Computed values

Mo2NiPt (Pmm2), at 2 GPa; PET-OMAD-S (machine-learned potential); cell volume per atom: 13.8 Å³/atom
Sc5GaTe4 (I4/m), at 0.5 GPa; PET-OMat-S (machine-learned potential); cell volume per atom: 24.8 Å³/atom
NiRu7 (Fm-3m); SevenNet-0 (machine-learned potential); cell volume per atom: 13.7 Å³/atom
In7GaSe4S4 (P3m1); PET-MAD-S 1.6+D3(BJ) (machine-learned potential); cell volume per atom: 27.2 Å³/atom